Computed values

When Y<sub>2</sub>AgAuS<sub>4</sub> [P-6m2] is calculated with r²SCAN+rVV10 shifted to the HSE06 gap, the onset of direct absorption at 1 per μm is 3.65 eV, the calculated onset above band gap is 0.84 eV, the onset of direct absorption at 10 per μm is 3.73 eV, the direct absorption at 589 nm is 0.00 per μm and the efficiency of an ideal solar cell 0.5 μm thick by direct absorption is 0.7 %.
We ran HSE on LuHCl2 [P63/mmc] and found that its calculated band gap is 5.39 eV.
We ran r²SCAN+rVV10 on K<sub>2</sub>AcNpSe<sub>4</sub> [P2/m] and found that its hole mass (along b) is 0.32 m_e.
When V<sub>3</sub>Al [P4/mmm] is calculated with r²SCAN, the interband ε2 (3 eV) is 19 and the interband ε2 (5 eV) is 8.2.
We ran r²SCAN+rVV10 on ZrCl<sub>3</sub> (zirconium(III) chloride) [C2/m] and found that its electron mass (at 2° from the normal to the bc plane) is 1.3 m_e, its electron mass (along b) is 6.7 m_e and its electron mass (at 2° from c) is 13 m_e.
We ran r²SCAN+U on RaSr<sub>2</sub>Mn<sub>2</sub>Si<sub>4</sub>O<sub>14</sub> [C2] and found that its mean Bader basin volume (Ra) is 26.6 Å³, its mean Bader basin volume (Sr) is 16.8 Å³, its mean Bader basin volume (Mn) is 8.1 Å³, its mean Bader basin volume (Si) is 2.8 Å³ and its mean Bader basin volume (O) is 15.1 Å³.
We ran r²SCAN on Sr<sub>2</sub>MnZn<sub>2</sub>As<sub>2</sub>O<sub>2</sub> [I4/mmm] and found that its volume is 17.7 Å³/atom.
When LiMgPdSn-type CrFeCoGa is calculated with r²SCAN, the absorption of a small sphere in water (400 to 700 nm) is 13 μm²/μm³ and the absorption of a small sphere in water (700 to 1350 nm) is 3.0 μm²/μm³.
When Fe<sub>2</sub>CoZn [P4/mmm] is calculated with r²SCAN, the width of hyperbolic range is 0.00 eV and the mean interband ε2 from 800 to 2500 nm is 48.
We ran r²SCAN on Li2V2O5F2 [Cc] and found that its mean electron effective mass is 3.40 m_e.
When Li<sub>6</sub>NBrCl<sub>2</sub> [C2/m] is calculated with r²SCAN + spin-orbit coupling, the valence spin splitting is 0.00 meV, the valence spin splitting coefficient α is 0.00 eV Å, the conduction spin splitting is 0.00 meV and the conduction spin splitting coefficient α is 0.00 eV Å.
When ScPt<sub>2</sub>In [Cmcm] is calculated with r²SCAN, the mean Bader charge (Sc) is 1.72 e, the mean Bader charge (Pt) is -1.19 e and the mean Bader charge (In) is 0.66 e.
We ran r²SCAN+rVV10 on C<sub>12</sub>H<sub>32</sub>CuLi<sub>2</sub>O<sub>18</sub> [P1] and found that its other spins edge below the valence band top is 0.58 eV and its other spins edge above the conduction band bottom is 2.19 eV.
When Ca<sub>2</sub>IrGa<sub>6</sub> [C2/m] is calculated with r²SCAN, the colour CIELAB (L*) is 82, the colour CIELAB (a*) is 0.00, the colour CIELAB (b*) is 4 and the colour CIELAB (C*) is 4.
We ran r²SCAN+U+rVV10 on NaVBr<sub>4</sub> [P-1] and found that its field gradient Vzz (Na) is -0.51 ×10²¹ V/m², its field gradient's asymmetry (Na) is 0.63, its quadrupole coupling size (Na) is 1.29 MHz, its highest NQR line (Na) is 0.685 MHz, its field gradient Vzz (V) is -7.26 ×10²¹ V/m² and its field gradient's asymmetry (V) is 0.60.
When V<sub>4</sub>PdPt<sub>5</sub> [P4/mmm] is calculated with r²SCAN, the formation energy is -0.57 eV/atom.